| compound | space group | system | method | result |
|---|---|---|---|---|
| Ag2MgGeSe4 | Pc | H interstitial (H_i) | the study of a defect (r2SCAN+rVV10, against HSE06's band edges) | defect's formation energy in mid-gap, under the growth that favours it 1.40 eV |
| Ga3AsSe3 | Cm | - | r2SCAN+rVV10 | bulk modulus 47 GPa |